Formula, System, Method, Remark, Energy barrier for a neighboring Zr atom to hop into the vacancy [eV]
Zr vacancy in amorphous ZrB2, arithmetic mean over sites, r2SCAN, not checked against measurements; a learned potential made the glass; sites were chosen for an easy hop of the host's atom, 1.29
a vacancy of Zr in amorphous Zr41Si11N48, mean over sites, RPBE on r2SCAN geometries, not checked against measurements; a learned potential made the glass; sites were chosen for an easy hop of the host's atom, 1.83
Zr vacancy in amorphous Ru50Zr50, arithmetic mean over sites, RPBE on r2SCAN geometries, not checked against measurements; a learned potential made the glass; only 1 site gave a value; sites were chosen for an easy hop of the host's atom, 0.33
Zr vacancy in amorphous Cu50Zr50, arithmetic mean over sites, RPBE on r2SCAN geometries, not checked against measurements; a learned potential made the glass; only 1 site gave a value; sites were chosen for an easy hop of the host's atom, 0.29